We ran r²SCAN+rVV10 on tricarbonyl(trimethylenemethane)ruthenium adsorbed on wz-CoO(0001) with 5.7 bridging OH nm⁻², as a model of the native oxide on cobalt (in-plane cell area 1.40 nm²) and found that its d_min(H_molecule–Co_surface) is 2.53 Å and its net Bader charge of the adsorbed molecule is -0.04 e.